Simulation summary

Formula; Space group; Theory; Result
PrIr3Be2; P6/mmm; r2SCAN; "width of the photon-energy range with indefinite permittivity 0.00 eV; metric chroma (C*) 11; lightness L* 86; a* (CIE 1976 L*a*b*) 2; b* color value (+ yellow, − blue) 11; plasma energy (minimum over polarisation directions) 4.13 eV"
PdTe5; P2/m; r2SCAN; "width of the photon-energy range with indefinite permittivity 0.22 eV; metric chroma (C*) 2; lightness L* 90; a* (CIE 1976 L*a*b*) 1; b* color value (+ yellow, − blue) 1; plasma energy (minimum over polarisation directions) 2.24 eV"
Y4Ge3; I-43d; r2SCAN; "width of the photon-energy range with indefinite permittivity 0.00 eV; metric chroma (C*) 8; lightness L* 73.4; a* (CIE 1976 L*a*b*) -1; b* color value (+ yellow, − blue) 8; solar absorptance of a flat surface 51 %"
Sr2AgIn3; Cm; r2SCAN; "width of the photon-energy range with indefinite permittivity 0.00 eV; metric chroma (C*) 5; lightness L* 82; a* (CIE 1976 L*a*b*) -2; b* color value (+ yellow, − blue) 5; plasma energy (minimum over polarisation directions) 2.82 eV"
Ho2Mg; I4/mmm; r2SCAN+rVV10; "width of the photon-energy range with indefinite permittivity 0.00 eV; metric chroma (C*) 6; lightness L* 79; a* (CIE 1976 L*a*b*) 0.00; b* color value (+ yellow, − blue) -6; plasma energy (minimum over polarisation directions) 2.69 eV"
La5In2; Ibam; r2SCAN+rVV10; "width of the photon-energy range with indefinite permittivity 0.00 eV; metric chroma (C*) 1; lightness L* 83; a* (CIE 1976 L*a*b*) -1; b* color value (+ yellow, − blue) 1; plasma energy (minimum over polarisation directions) 1.87 eV"
Sc3Co2Ge3; Cmcm; r2SCAN; "width of the photon-energy range with indefinite permittivity 0.00 eV; metric chroma (C*) 4; lightness L* 73; a* (CIE 1976 L*a*b*) 3; b* color value (+ yellow, − blue) 2; plasma energy (minimum over polarisation directions) 1.07 eV"
WSi; P213; r2SCAN; "width of the photon-energy range with indefinite permittivity 0.00 eV; metric chroma (C*) 9; lightness L* 67; a* (CIE 1976 L*a*b*) 4; b* color value (+ yellow, − blue) -8; plasma energy (minimum over polarisation directions) 4.12 eV"
ScNi4Zn; F-43m; r2SCAN; "width of the photon-energy range with indefinite permittivity 0.00 eV; metric chroma (C*) 12; lightness L* 83; a* (CIE 1976 L*a*b*) 3; b* color value (+ yellow, − blue) 12; plasma energy (minimum over polarisation directions) 4.03 eV"
Zr2Nb2C3; C2/m; r2SCAN+rVV10; "width of the photon-energy range with indefinite permittivity 0.00 eV; metric chroma (C*) 3; lightness L* 73; a* (CIE 1976 L*a*b*) 3; b* color value (+ yellow, − blue) 2; plasma energy (minimum over polarisation directions) 3.08 eV"
UHf4N6; Cmcm; r2SCAN+rVV10; "width of the photon-energy range with indefinite permittivity 0.00 eV; metric chroma (C*) 23; lightness L* 55; a* (CIE 1976 L*a*b*) 20; b* color value (+ yellow, − blue) 10; plasma energy (minimum over polarisation directions) 1.71 eV"
TbGa; Cmcm; r2SCAN; "width of the photon-energy range with indefinite permittivity 0.00 eV; metric chroma (C*) 6; lightness L* 72; a* (CIE 1976 L*a*b*) 0.00; b* color value (+ yellow, − blue) 6; plasma energy (minimum over polarisation directions) 2.52 eV"